Relaxed structures from a DFT study of S on Zn's site at the perfect screw dislocation in ZnS (F-43m)

They can include metastable forms and reference structures, such as a clean host or a free molecule. Learned potentials proposed many of the starting structures, and made any amorphous part.

The defect in the dipole's cell (S289Zn287), relaxed in r2SCAN:
576
Lattice="20.1315 -18.6379 1.9058 19.5898 18.6379 -1.9058 0 0 15.2456" pbc="T T T"
Zn 13.963 9.597 -0.721
Zn 27.173 9.77 -0.74
S 13.984 11.907 -0.708
Zn 24.959 6.657 -0.647
S 18.363 8.896 -0.559
S 24.973 8.986 -0.6
S 22.771 5.852 -0.541
Zn 18.356 6.565 -0.541
Zn 20.554 9.702 -0.522
Zn 16.151 12.751 -0.473
S 20.554 12.031 -0.413
Zn 22.742 12.838 -0.438
S 16.136 15.07 -0.238
S 22.704 15.165 -0.214
Zn 18.298 15.89 -0.156
S 1.876 -0.386 0.169
Zn 4.052 0.427 0.216
Zn 37.113 0.311 0.277
Zn 11.928 -2.742 0.399
S 34.925 -0.494 0.389
S 8.47 -0.347 0.407
S 4.019 2.75 0.446
S 29.645 -3.38 0.567
Zn 6.21 3.534 0.616
Zn 32.765 3.414 0.658
S 6.215 5.862 0.663
Zn 29.675 -5.753 0.75
S 30.149 0.798 0.77
S 32.672 5.748 0.8
Zn 8.425 6.602 0.879
Zn 10.632 9.693 0.927
S 30.33 2.902 0.969
Zn 28.262 6.662 1.041
Zn 9.798 -5.753 1.13
S 10.652 2.676 1.063
S 12.85 5.768 1.112
S 28.28 8.987 1.142
Zn 10.636 0.351 1.155
S 15.061 8.857 1.215
S 7.591 -6.536 1.31
Zn 12.863 3.434 1.263
Zn 26.05 3.57 1.293
S 26.067 5.894 1.254
Zn 15.056 6.531 1.269
Zn 17.254 9.655 1.345
Zn 23.86 9.747 1.322
S 9.814 -3.422 1.362
Zn 31.808 -2.763 1.416
S 28.358 -0.014 1.421
S 17.284 2.67 1.436
S 19.47 5.805 1.373
Zn 21.66 6.612 1.368
S 21.669 8.942 1.378
S 17.259 11.981 1.432
S 23.863 12.077 1.447
S 23.878 2.756 1.459
Zn 19.473 3.476 1.484
Zn 19.442 12.794 1.506
Zn 5.294 -2.658 1.631
S 15.134 -0.466 1.565
S 21.751 -0.387 1.736
Zn 17.319 0.342 1.651
Zn 23.923 0.433 1.68
S 19.409 15.119 1.731
Zn 21.584 15.935 1.722
S 19.679 -3.518 2.056
Zn 15.265 -2.769 2.072
Zn 21.862 -2.707 2.077
S 5.167 -0.354 2.102
S 38.293 -0.434 2.13
Zn 0.75 0.381 2.095
S 26.31 -3.426 2.23
Zn 19.715 -15.178 2.329
S 17.522 -6.651 2.346
Zn 19.712 -5.847 2.285
S 13.092 -3.558 2.31
Zn 7.337 0.451 2.315
S 17.52 -15.986 2.386
S 19.724 -12.842 2.432
Zn 21.921 -12.038 2.441
S 21.935 -9.703 2.423
Zn 17.518 -8.983 2.448
S 24.135 -6.57 2.355
Zn 33.701 0.183 2.411
Zn 35.968 3.387 2.406
Zn 15.307 -12.111 2.54
Zn 24.134 -8.91 2.488
Zn 26.333 -5.798 2.465
Zn 28.553 -3.047 2.511
S 33.75 2.565 2.547
S 7.329 2.768 2.533
S 15.318 -9.776 2.583
Zn 13.113 -5.871 2.554
S 28.555 -9.701 2.67
S 30.769 -6.613 2.703
Zn 31.603 6.596 2.745
S 9.536 5.811 2.814
Zn 10.902 -8.904 2.871
Zn 9.534 3.477 2.923
S 29.367 5.915 2.945
S 11.74 8.901 2.868
S 10.906 -6.572 2.99
S 31.669 -0.834 3.016
Zn 29.278 3.624 3.023
Zn 11.744 6.568 2.988
Zn 33.013 -5.987 3.089
Zn 13.952 9.634 3.109
Zn 27.173 9.77 3.077
S 13.964 11.953 3.138
Zn 6.471 -5.771 3.247
S 33.043 -3.709 3.219
S 11.81 -0.523 3.213
S 13.969 2.642 3.201
S 27.123 2.815 3.231
S 16.165 5.763 3.191
Zn 24.959 6.657 3.177
S 24.974 8.986 3.214
Zn 16.167 3.432 3.321
S 22.771 5.85 3.274
Zn 18.358 6.564 3.272
S 18.367 8.894 3.255
Zn 20.556 9.701 3.291
Zn 16.15 12.749 3.34
Zn 8.597 -2.614 3.421
Zn 13.987 0.302 3.421
S 20.587 2.711 3.404
Zn 22.77 3.522 3.366
S 20.557 12.03 3.4
Zn 22.744 12.838 3.374
S 6.427 -3.437 3.489
Zn 27.201 0.51 3.518
Zn 35.147 -2.808 3.602
S 18.448 -0.427 3.588
S 25.052 -0.354 3.599
Zn 20.63 0.384 3.618
S 16.13 15.067 3.587
S 22.707 15.166 3.599
Zn 18.295 15.891 3.66
Zn 18.561 -2.744 3.939
S 16.381 -3.551 3.996
S 22.988 -3.476 4.012
S 1.88 -0.385 3.973
Zn 4.056 0.428 4.024
Zn 25.173 -2.666 4.101
Zn 37.163 0.322 4.074
S 20.844 -15.928 4.218
S 20.825 -6.612 4.203
Zn 16.416 -5.873 4.247
Zn 23.018 -5.809 4.242
Zn 11.927 -2.742 4.21
S 34.996 -0.503 4.203
S 8.473 -0.345 4.217
Zn 23.035 -15.126 4.26
S 23.037 -12.795 4.348
Zn 18.602 -12.091 4.343
Zn 20.82 -8.947 4.321
S 4.022 2.751 4.254
S 16.401 -12.901 4.429
S 18.624 -9.752 4.351
S 25.246 -9.675 4.409
S 14.224 -6.654 4.447
S 27.463 -6.568 4.399
S 29.719 -3.517 4.437
Zn 6.213 3.537 4.427
Zn 25.236 -12.008 4.46
Zn 14.222 -8.98 4.501
Zn 32.7 3.448 4.485
S 6.219 5.865 4.473
Zn 27.454 -8.909 4.551
Zn 29.7 -5.854 4.611
S 32.698 5.787 4.614
S 12.009 -9.71 4.745
Zn 30.458 0.403 4.673
S 30.477 2.729 4.741
Zn 8.43 6.609 4.69
Zn 10.648 9.699 4.754
Zn 9.797 -5.752 4.942
Zn 31.898 -2.466 4.903
S 10.653 2.678 4.873
S 12.85 5.772 4.922
Zn 28.261 6.674 4.894
Zn 10.639 0.353 4.966
S 15.064 8.864 5.023
S 28.279 8.996 4.963
S 7.591 -6.536 5.123
Zn 12.864 3.438 5.073
S 26.065 5.896 5.077
Zn 15.055 6.538 5.079
Zn 23.86 9.748 5.136
S 9.814 -3.422 5.174
S 17.285 2.67 5.248
Zn 26.035 3.575 5.162
S 19.47 5.805 5.186
Zn 21.66 6.612 5.183
S 21.669 8.942 5.192
Zn 17.257 9.659 5.157
S 17.261 11.984 5.246
S 28.317 -0.378 5.345
S 23.869 2.748 5.281
Zn 19.473 3.475 5.297
S 23.862 12.078 5.261
Zn 19.443 12.795 5.317
Zn 5.298 -2.657 5.443
S 15.134 -0.466 5.376
S 21.75 -0.39 5.544
Zn 17.32 0.342 5.463
Zn 23.928 0.422 5.5
S 19.414 15.12 5.542
Zn 21.588 15.938 5.533
S 19.675 -3.518 5.867
Zn 15.266 -2.769 5.883
Zn 21.858 -2.709 5.889
S 5.172 -0.352 5.911
S 38.315 -0.43 5.937
Zn 0.768 0.387 5.904
S 26.307 -3.455 6.037
Zn 19.723 -15.171 6.134
Zn 19.713 -5.845 6.096
S 13.092 -3.557 6.121
Zn 7.341 0.453 6.125
S 17.529 -15.977 6.189
S 19.727 -12.836 6.24
S 21.936 -9.702 6.233
S 17.523 -6.645 6.156
S 24.139 -6.575 6.164
Zn 28.5 -2.661 6.177
Zn 33.815 0.323 6.156
Zn 21.923 -12.036 6.25
Zn 17.524 -8.976 6.259
Zn 24.135 -8.909 6.298
Zn 26.344 -5.796 6.275
S 7.332 2.77 6.344
Zn 15.319 -12.093 6.353
S 15.325 -9.76 6.393
Zn 13.114 -5.871 6.365
S 33.822 2.674 6.35
S 28.565 -9.694 6.483
S 30.794 -6.608 6.548
S 31.627 -0.406 6.461
S 9.539 5.814 6.625
Zn 31.599 6.592 6.552
Zn 10.904 -8.904 6.686
Zn 9.536 3.48 6.734
Zn 29.375 3.52 6.695
S 29.384 5.853 6.745
S 11.747 8.902 6.687
S 10.908 -6.572 6.801
Zn 11.748 6.57 6.803
Zn 32.984 -5.779 6.888
Zn 13.949 9.673 6.894
Zn 27.174 9.77 6.898
S 13.951 12.001 6.898
S 32.938 -3.457 6.992
S 11.809 -0.522 7.024
S 13.968 2.644 7.012
S 27.18 2.767 7.019
S 16.164 5.767 7.001
Zn 24.957 6.659 6.995
S 24.973 8.987 7.028
Zn 6.47 -5.771 7.061
Zn 16.165 3.435 7.131
S 22.77 5.849 7.087
Zn 18.357 6.567 7.083
S 18.365 8.897 7.068
Zn 20.554 9.704 7.103
Zn 16.143 12.77 7.144
Zn 8.595 -2.614 7.235
Zn 13.987 0.304 7.232
Zn 27.202 0.439 7.248
S 20.584 2.709 7.217
Zn 22.765 3.518 7.185
S 20.553 12.033 7.215
Zn 22.74 12.842 7.186
S 6.424 -3.436 7.304
Zn 35.11 -2.764 7.397
S 18.448 -0.428 7.398
S 25.027 -0.364 7.425
Zn 20.631 0.382 7.429
S 16.123 15.09 7.371
S 22.7 15.169 7.415
Zn 18.295 15.898 7.462
S 16.38 -3.55 7.807
S 22.98 -3.48 7.822
Zn 18.56 -2.745 7.751
S 1.893 -0.382 7.782
Zn 4.066 0.431 7.835
Zn 25.168 -2.673 7.893
Zn 37.186 0.347 7.87
S 20.851 -15.923 8.025
S 20.827 -6.608 8.014
Zn 23.021 -5.81 8.049
Zn 11.928 -2.742 8.021
S 35.012 -0.46 7.965
S 8.47 -0.345 8.031
Zn 16.432 -15.194 8.122
Zn 23.041 -15.122 8.069
Zn 20.829 -8.939 8.133
Zn 16.415 -5.873 8.059
S 4.025 2.754 8.065
S 16.43 -12.857 8.241
S 23.042 -12.791 8.157
Zn 18.627 -12.068 8.156
S 18.634 -9.735 8.162
S 25.251 -9.672 8.219
S 27.462 -6.563 8.211
S 29.683 -3.44 8.165
Zn 6.216 3.538 8.238
Zn 25.24 -12.004 8.27
Zn 14.22 -8.979 8.313
S 14.223 -6.653 8.259
Zn 32.721 3.46 8.296
S 6.22 5.866 8.285
Zn 27.459 -8.901 8.361
Zn 29.671 -5.773 8.392
Zn 30.514 0.416 8.419
S 32.707 5.8 8.427
S 30.5 2.741 8.546
Zn 8.43 6.607 8.501
S 12.008 -9.711 8.559
Zn 10.635 9.707 8.559
S 10.653 2.68 8.685
S 12.851 5.775 8.736
Zn 28.279 6.636 8.68
Zn 9.799 -5.753 8.755
Zn 10.637 0.354 8.777
S 15.054 8.883 8.818
S 28.284 8.97 8.77
S 7.592 -6.536 8.937
Zn 12.864 3.439 8.886
Zn 26.071 3.546 8.929
S 26.074 5.876 8.876
Zn 15.053 6.552 8.883
Zn 23.856 9.753 8.944
S 9.815 -3.423 8.985
Zn 31.841 -2.677 8.955
S 19.468 5.804 8.996
Zn 21.656 6.613 8.991
S 21.667 8.943 9.001
Zn 17.25 9.669 8.966
S 28.345 -0.349 9.137
S 17.282 2.668 9.057
S 23.884 2.749 9.087
Zn 19.469 3.474 9.107
S 17.247 11.997 9.053
S 23.862 12.082 9.071
Zn 19.433 12.801 9.129
S 15.134 -0.467 9.187
Zn 5.291 -2.655 9.257
Zn 17.32 0.34 9.273
Zn 23.92 0.423 9.313
Zn 21.571 15.938 9.349
S 21.742 -0.39 9.359
S 19.392 15.126 9.359
S 19.673 -3.517 9.679
Zn 15.265 -2.77 9.695
Zn 21.857 -2.709 9.698
S 5.166 -0.351 9.729
S 38.334 -0.422 9.731
Zn 0.785 0.392 9.711
S 26.305 -3.448 9.839
Zn 19.743 -15.16 9.948
Zn 19.715 -5.843 9.907
S 13.092 -3.559 9.933
Zn 28.497 -2.635 9.943
Zn 33.844 0.296 9.914
Zn 7.337 0.452 9.94
S 17.553 -15.958 10.002
S 21.942 -9.697 10.044
S 17.524 -6.64 9.969
S 24.14 -6.571 9.975
S 19.74 -12.827 10.053
Zn 21.935 -12.03 10.063
Zn 17.527 -8.97 10.07
Zn 24.14 -8.905 10.109
Zn 26.343 -5.785 10.083
S 31.686 -0.532 10.111
Zn 15.325 -12.082 10.165
S 15.328 -9.751 10.206
Zn 13.112 -5.873 10.177
S 33.823 2.65 10.162
S 7.329 2.769 10.157
S 28.56 -9.696 10.295
S 30.772 -6.601 10.337
S 9.536 5.813 10.439
Zn 31.602 6.59 10.36
Zn 10.902 -8.91 10.497
Zn 9.534 3.479 10.546
Zn 29.388 3.507 10.486
S 11.738 8.906 10.496
S 10.907 -6.576 10.614
S 29.39 5.843 10.557
Zn 11.744 6.572 10.614
Zn 32.988 -5.894 10.713
Zn 13.95 9.645 10.715
Zn 27.175 9.769 10.693
S 13.95 11.968 10.739
S 11.809 -0.523 10.835
S 13.968 2.642 10.823
S 27.184 2.775 10.821
S 16.163 5.766 10.802
Zn 24.955 6.662 10.78
S 24.972 8.99 10.831
Zn 6.47 -5.768 10.871
S 32.995 -3.587 10.851
Zn 16.165 3.434 10.939
S 22.769 5.851 10.893
Zn 18.355 6.568 10.892
S 18.363 8.898 10.872
Zn 20.553 9.704 10.911
Zn 8.596 -2.614 11.045
Zn 13.986 0.302 11.043
Zn 27.21 0.447 11.016
S 20.582 2.71 11.025
Zn 22.764 3.521 10.979
S 20.553 12.033 11.019
Zn 16.136 12.766 10.964
Zn 22.74 12.84 10.996
S 6.425 -3.435 11.113
Zn 35.149 -2.773 11.206
S 18.446 -0.427 11.212
S 25.034 -0.357 11.233
Zn 20.627 0.383 11.241
S 16.094 15.084 11.214
S 22.702 15.167 11.221
Zn 18.268 15.897 11.287
S 16.381 -3.549 11.62
S 22.98 -3.479 11.633
Zn 18.561 -2.744 11.564
S 1.874 -0.382 11.608
Zn 25.167 -2.667 11.689
S 35.063 -0.473 11.721
Zn 37.222 0.346 11.666
Zn 4.052 0.428 11.653
S 20.86 -15.919 11.841
S 20.828 -6.607 11.826
Zn 11.928 -2.743 11.833
S 8.47 -0.346 11.842
Zn 16.431 -15.201 11.932
Zn 23.048 -15.119 11.883
Zn 20.83 -8.939 11.943
Zn 16.416 -5.872 11.871
Zn 23.022 -5.809 11.858
S 4.021 2.752 11.881
S 23.045 -12.789 11.972
Zn 18.628 -12.069 11.966
S 18.635 -9.735 11.973
S 25.249 -9.672 12.032
S 27.455 -6.568 12.02
S 29.686 -3.449 11.958
S 16.431 -12.862 12.052
Zn 25.242 -12.004 12.083
Zn 14.22 -8.979 12.126
S 14.224 -6.652 12.072
Zn 32.719 3.439 12.101
Zn 6.212 3.536 12.052
S 6.217 5.864 12.098
Zn 27.456 -8.903 12.172
Zn 29.66 -5.772 12.189
S 32.706 5.781 12.236
Zn 30.538 0.343 12.26
Zn 8.427 6.607 12.315
S 12.009 -9.713 12.373
S 30.502 2.687 12.35
Zn 10.63 9.708 12.372
S 10.652 2.677 12.496
S 12.849 5.768 12.544
Zn 28.27 6.663 12.463
Zn 9.799 -5.754 12.565
Zn 10.636 0.351 12.589
S 15.066 8.853 12.626
S 28.282 8.988 12.574
S 7.592 -6.537 12.744
Zn 31.909 -2.782 12.745
Zn 12.863 3.434 12.696
Zn 26.036 3.586 12.689
S 26.066 5.906 12.673
Zn 15.057 6.528 12.693
S 9.815 -3.423 12.796
S 19.468 5.806 12.806
Zn 21.658 6.613 12.8
S 21.667 8.943 12.811
Zn 17.254 9.66 12.775
Zn 23.859 9.747 12.754
S 28.339 -0.341 12.924
S 17.283 2.671 12.869
S 23.872 2.753 12.889
Zn 19.471 3.476 12.918
S 17.257 11.987 12.859
S 23.862 12.078 12.881
Zn 19.44 12.796 12.937
S 15.134 -0.466 12.999
Zn 5.292 -2.657 13.066
Zn 17.319 0.343 13.086
Zn 23.921 0.426 13.114
S 21.746 -0.389 13.172
S 19.405 15.121 13.159
Zn 21.581 15.935 13.155
S 19.678 -3.516 13.493
Zn 15.266 -2.769 13.507
Zn 21.863 -2.708 13.511
S 5.165 -0.353 13.539
Zn 0.746 0.382 13.539
S 26.309 -3.449 13.64
S 38.284 -0.426 13.577
Zn 19.715 -5.844 13.719
S 13.093 -3.558 13.745
Zn 28.483 -2.601 13.7
S 31.832 -0.72 13.732
Zn 33.897 0.219 13.671
S 17.552 -15.961 13.815
Zn 19.742 -15.159 13.761
S 17.525 -6.643 13.781
S 24.14 -6.57 13.787
Zn 7.335 0.45 13.75
Zn 36.004 3.418 13.837
S 19.737 -12.827 13.867
Zn 21.932 -12.03 13.875
S 21.94 -9.697 13.857
Zn 17.526 -8.974 13.881
Zn 24.138 -8.904 13.921
Zn 26.343 -5.787 13.892
Zn 15.323 -12.091 13.973
S 15.327 -9.758 14.017
Zn 13.114 -5.871 13.989
S 33.806 2.597 13.965
S 7.328 2.766 13.969
S 28.556 -9.695 14.108
S 30.762 -6.596 14.146
Zn 29.324 3.576 14.188
S 9.534 5.807 14.249
Zn 31.605 6.596 14.156
Zn 10.904 -8.906 14.306
S 29.38 5.891 14.35
S 11.74 8.891 14.301
S 10.908 -6.573 14.426
Zn 9.533 3.474 14.357
Zn 11.742 6.56 14.423
Zn 32.986 -5.919 14.557
S 11.808 -0.523 14.647
S 13.968 2.641 14.635
S 27.146 2.855 14.592
S 16.163 5.764 14.621
Zn 6.47 -5.771 14.68
Zn 27.173 0.554 14.716
S 32.949 -3.627 14.755
S 20.585 2.712 14.837
Zn 16.165 3.433 14.754
Zn 22.767 3.523 14.791
S 6.425 -3.437 14.923
Zn 8.595 -2.615 14.855
Zn 13.986 0.302 14.855
S 18.447 -0.426 15.023
S 25.049 -0.344 15.044
Zn 35.091 -2.791 15.058
Zn 20.629 0.385 15.053
S 16.382 -3.551 15.432
S 22.996 -3.472 15.449
Zn 18.561 -2.744 15.375
Zn 25.181 -2.655 15.48
S 20.828 -6.607 15.638
S 20.846 -15.926 15.657
Zn 23.036 -15.124 15.696
Zn 16.416 -5.874 15.683
Zn 23.022 -5.806 15.669
S 23.04 -12.792 15.785
Zn 18.617 -12.078 15.779
S 18.63 -9.743 15.785
S 25.249 -9.668 15.844
Zn 20.826 -8.941 15.755
S 27.461 -6.55 15.836
S 16.417 -12.879 15.865
Zn 25.238 -12.003 15.895
Zn 14.223 -8.98 15.936
S 14.225 -6.654 15.884
Zn 27.457 -8.895 15.986
S 12.011 -9.712 16.183
